Simulation summary

Formula, Case, Method, Remark, ¹⁷O quadrupolar coupling constant C_Q [MHz], Quadrupolar asymmetry parameter ηQ
amorphous InGaZnO4 with a low mass density of 4.75 g cm⁻³, "O atom (bonded to 1 In and 2 Ga; to 2 In and 2 Ga without the defect; 3.39 Å from the defect) at an O vacancy holding one H (charge -1; as H on metal; the missing O was bonded to 1 In, 1 Ga and 1 Zn; nearest metals In at 2.0 Å, Zn at 2.0 Å, Ga at 2.0 Å, Ga at 3.0 Å and Zn at 3.7 Å)", r2SCAN, "such values missed their lab check; a learned potential made the glass; it may ionize in a larger cell; metals trap two of the electrons, and in HSE06 such forms are almost never as stable as charge +1", 4.73, 0.12